InP (F-43m), ordered alloy with Ga on 1 of 8 In sites, neutral In7GaP8 cell of symmetry F-43m, in shear on (111) along [11-2], other stresses relaxed / r²SCAN / length of the most stretched In–P bond at 17.5% shear strain: 2.619 Å / length of the most stretched In–P bond at 21% shear strain: 2.629 Å / length of the most stretched In–P bond at 24.5% shear strain: 2.640 Å / length of the most stretched In–P bond at 28% shear strain: 2.652 Å / length of the most stretched In–P bond at 31.5% shear strain: 2.667 Å / length of the most stretched In–P bond at 35% shear strain: 2.684 Å